First-principles data

According to B3LYP-D4/C-PCM with 12 explicit outer waters, aqueous [Ni(C2H7NO)2(H2O)2]²⁺ (octahedral, triplet, ligand bound by 2 alcohol OH and 2 amine N, protonated at coordinated alcohol O ×2; ligand, in any protonation state: ethanolamine) has a mean bond length from Ni to the ligand's amine N of 2.091 Å, a mean bond length from Ni to the ligand's alcohol OH of 2.145 Å, a mean bond length from Ni to water of 2.101 Å, a number of hydrogen bonds donated to the outer waters of 7 and a number of hydrogen bonds accepted from the outer waters of 3.